crystal	case	method	remark	Hf 4f7/2 binding energy (referenced to the vacuum level of the adsorbate-free surface, calibrated to one measured line) [eV]
hydroxylated monoclinic HfO2(-111), with 2.3 terminal OH and 2.3 bridging OH per nm²	Hf atom (in C2H7HfO3; bonded to 3 O, and to 2 O of the surface) of the adsorbed product of the step O-Hf(OMe)3* + H2O → O-Hf(OH)(OMe)2* + MeOH (earlier: Hf(OMe)4 monomer binds at O-H and loses OMe as MeOH), coverage 0.76 per nm²	HSE06 ΔSCF on r²SCAN+rVV10 geometries	its lab check passed, but had no case like this; its calibration, in a metal, may not carry over; the product may have lower forms; less sure for a transition metal in a compound	21.47